Calculations on Sb on the Zn site (SbZn) in sphalerite zinc telluride (total magnetic moment 0 μB for q = +1 and 1 μB for q = 0) with hybrid DFT (HSE06) yield a (+/0) CTL above the VBM of 1.36 eV and a (+/0) CTL below the CBM of 0.89 eV.